Calculated properties

| Crystal | Space group | System | measured | Method | Remark | Result |
|---|---|---|---|---|---|---|
| trigonal Cs24 Lu1 O48 Pr7 Sb16 | P-3m1, no. 164 | - | - | DFT-r2SCAN | 4f moments left out | magnetization M 0.00 μB per atom |
| trigonal Cs2 F6 Hf1 | P-3m1, no. 164 | - | - | r2SCAN+rVV10 | - | modulus of rigidity 15 GPa; elastic modulus 38 GPa |
| Li3GdP2 | P-3m1 | - | - | DFT-r2SCAN | the magnetic order is undecided | magnetization M 0.00 μB per atom |
| triclinic Ag16 Ge8 Hg7 Rh1 S32 | P1, no. 1 | - | - | DFT-r2SCAN | - | V/N 23.0 A^3/atom |
| hexagonal Cu1 Ge1 Sc1 | P6_3mc, no. 186 | - | - | DFT-r2SCAN | - | V/N 16.3 A^3/atom |
| cubic B6 Fe3 Ni20 | Fm-3m, no. 225 | - | - | DFT-r2SCAN | - | lowest energy change on exchanging the positions of two dissimilar atoms 0.62 eV |
| monoclinic Au7 Ge4 La3(100) | C2/m, no. 12 | - | - | DFT-r2SCAN | on (100), with the saddle 0.03 eV below the gas | dissociative adsorption barrier of gas-phase NH3 (r2SCAN) 0.00 eV |
| orthorhombic As1 Se2 Y3 | Immm, no. 71 | - | - | r2SCAN+rVV10 | - | modulus of rigidity 49 GPa; elastic modulus 124 GPa |
| triclinic Bi3 Cu4 O32 Sc1 W8(013) | P-1, no. 2 | - | - | DFT-r2SCAN | perhaps lowered by a distortion | surface formation energy 0.44 J m⁻² |
| orthorhombic PrGaO3 | - | - | - | DFT-r2SCAN | 4f moments left out | magnetization M 0.00 μB per atom |
| fluorite CdF2 | Fm-3m, no. 225 | spin polarisation off | CdF2 (Fm-3m): density 6.33 g/cm³ (298 K), cohesive energy 229.8 kcal/mol | r2SCAN+rVV10 | - | ρ 6.47 g/cm³; cohesion energy 3.56 eV/atom |
| monoclinic Cd2 P3 Sb1 Si2 | C2, no. 5 | - | - | r2SCAN+rVV10 | - | E_form -0.16 eV/atom |
| trigonal Ir11 W1 | P-3m1, no. 164 | spin polarisation off | - | DFT-r2SCAN | - | V/N 14.3 A^3/atom |
| rhombohedral Y1 Zn17 Zr1 | R3m, no. 160 | - | - | DFT-r2SCAN | - | K0 103 GPa |
| arsenopyrite-type RuSbS | - | - | - | evGW0 from r2SCAN | - | smallest direct gap from eigenvalue self-consistent GW0 1.54 eV |
| orthorhombic Ba2 Mg1 Te3 | Pnma, no. 62 | - | - | r2SCAN+rVV10 | - | ρ 5.08 g/cm³; energy above the convex hull of competing phases -7 meV atom⁻¹; cohesion energy 4.06 eV/atom |
| orthorhombic Ba7 Cu24 O32 Sr1 | Fmmm, no. 69 | - | - | r2SCAN+U | - | maximum local magnetic moment 0.62 μ_B; volume magnetization μ0M 0.00 T |
| orthorhombic Ga2 Pd1 Zr1(211) | Pnma, no. 62 | - | - | DFT-r2SCAN | - | work function Φ 4.34 eV |
| trigonal Mg1 P2 Zn2 | P-3m1, no. 164 | - | - | DFT-HSE06 | - | calculated Eg^dir 2.20 eV |
| triclinic Bi3 Ge6 Hf1 O18 | P1, no. 1 | - | - | DFT-r2SCAN | - | E_form -1.79 eV/atom |
| monoclinic Cr1 Sb1 Se4 | P2/m, no. 10 | - | - | r2SCAN+rVV10 | - | V/N 23.7 A^3/atom |
| orthorhombic Au2 Cu1 Sr3(001) | Pnma, no. 62 | - | - | r2SCAN+rVV10 | - | work function Φ 2.91 eV |
| Bi2O2(SO4) | C2/c | - | - | r2SCAN, with faces that a learned potential relaxed and DFT didn't | - | E_form of a 5 nm particle from MLFF-relaxed slabs not re-relaxed in DFT -1.419 eV/atom |
| orthorhombic Ir1 Y2(001) | Pnma, no. 62 | - | - | RPBE | - | DFT (RPBE) adsorption energy for N* -1.25 eV |
| monoclinic Al7 Au4 Y3(20-1) | C2/m, no. 12 | - | - | DFT-r2SCAN | - | surface formation energy 1.32 J m⁻² |
| trigonal Au4 In2 Sn3 Zn1 | P3m1, no. 156 | - | - | DFT-r2SCAN | - | E_form -0.17 eV/atom |
| rhombohedral B1 Se1 Ta1(0001) | R-3m, no. 166 | - | - | r2SCAN+rVV10 | - | surface formation energy 0.21 J m⁻² |
| tetragonal Ag2 Be1 S4 Si1 | I-4, no. 82 | - | - | r2SCAN+rVV10 | - | lowest energy change on exchanging the positions of two dissimilar atoms 1.31 eV |
| tetragonal In2 P4 Sn1 Zn1 | I-42m, no. 121 | - | - | DFT-HSE06 | - | E_form -0.29 eV/atom |
| monoclinic Br4 Rb1 Tm1 | C2/c, no. 15 | - | - | PBE0 | 4f levels left out | Eg (PBE0) 6.12 eV |
| Bi8CuAl7(BO3)16 | P1 | - | - | r2SCAN0 | - | E_form -2.38 eV/atom |
| monoclinic O16 Ti5 Zn4 Zr1 | Cm, no. 8 | - | - | r2SCANh | - | V/N 11.1 A^3/atom |